N at the Σ13 (431)[-111] symmetric tilt grain boundary in bcc Mo (one solute atom per 1.01 nm²) was studied in GGA-PBEsol (remark: the same calculation in r2SCAN missed its lab check), where its solute trapping energy at the most stable trap site relative to an interstitial site in bulk Mo, negative if trapped equals -1.65 eV.